Computed values

- monoclinic tin phosphide (SnP4) [No. 14], hole transport: r2SCAN + spin-orbit coupling (remark: The undoped crystal's own electrons and holes change the coefficient by 10 μV/K or more up to 10²⁰ per cm³ at 300 K, up to 10²⁰ at 600 K and up to 10²¹ at 900 K, and the second set's often at heavier doping and lower temperature too. Those values, of which some even have their sign reversed, hang on the overlap, and on giving electrons and holes the same relaxation time. r2SCAN can close a real gap. HSE06 gives these bands no gap) Seebeck coefficient at 600 K (doping 1e+18 per cm³) -20 μV/K, Seebeck coefficient at 600 K (doping 1e+19 per cm³) -19 μV/K, Seebeck coefficient at 600 K (doping 1e+20 per cm³) -10 μV/K, Seebeck coefficient at 600 K (doping 1e+21 per cm³) 47 μV/K
- monoclinic copper gallium aluminum selenide (Cu3GaAl2Se6) [No. 5], hole transport: HSE06 + spin-orbit coupling Seebeck coefficient at 600 K (doping 1e+18 per cm³) 620 μV/K, Seebeck coefficient at 600 K (doping 1e+19 per cm³) 423 μV/K, Seebeck coefficient at 600 K (doping 1e+20 per cm³) 242 μV/K, Seebeck coefficient at 600 K (doping 1e+21 per cm³) 106 μV/K
- rhombohedral calcium palladium oxide (Ca4PdO6) [No. 167], hole transport: HSE06 + spin-orbit coupling Seebeck coefficient at 600 K (doping 1e+18 per cm³) 813 μV/K, Seebeck coefficient at 600 K (doping 1e+19 per cm³) 615 μV/K, Seebeck coefficient at 600 K (doping 1e+20 per cm³) 417 μV/K, Seebeck coefficient at 600 K (doping 1e+21 per cm³) 221 μV/K
- triclinic AsF7Sr [No. 2], hole transport: HSE06 + spin-orbit coupling Seebeck coefficient at 600 K (doping 1e+18 per cm³) 736 μV/K, Seebeck coefficient at 600 K (doping 1e+19 per cm³) 537 μV/K, Seebeck coefficient at 600 K (doping 1e+20 per cm³) 338 μV/K, Seebeck coefficient at 600 K (doping 1e+21 per cm³) 136 μV/K
- chalcopyrite As2CdSi, conduction electrons: HSE06 + spin-orbit coupling Seebeck coefficient at 600 K (doping 1e+18 per cm³) -286 μV/K, Seebeck coefficient at 600 K (doping 1e+19 per cm³) -131 μV/K, Seebeck coefficient at 600 K (doping 1e+20 per cm³) -121 μV/K
- trigonal barium indium aluminum fluoride (BaInAlF6) [No. 156], conduction electrons: HSE06 + spin-orbit coupling Seebeck coefficient at 600 K (doping 1e+18 per cm³) -700 μV/K, Seebeck coefficient at 600 K (doping 1e+19 per cm³) -502 μV/K, Seebeck coefficient at 600 K (doping 1e+20 per cm³) -308 μV/K, Seebeck coefficient at 600 K (doping 1e+21 per cm³) -136 μV/K
- monoclinic ZnSO4·H2O [No. 15], conduction electrons: r2SCAN + spin-orbit coupling Seebeck coefficient at 600 K (doping 1e+18 per cm³) -495 μV/K, Seebeck coefficient at 600 K (doping 1e+19 per cm³) -299 μV/K, Seebeck coefficient at 600 K (doping 1e+20 per cm³) -125 μV/K
- BaGa2SiS6 [P1], electrons: HSE06 + spin-orbit coupling Seebeck coefficient at 600 K (doping 1e+18 per cm³) -509 μV/K, Seebeck coefficient at 600 K (doping 1e+19 per cm³) -314 μV/K, Seebeck coefficient at 600 K (doping 1e+20 per cm³) -150 μV/K, Seebeck coefficient at 600 K (doping 1e+21 per cm³) -74 μV/K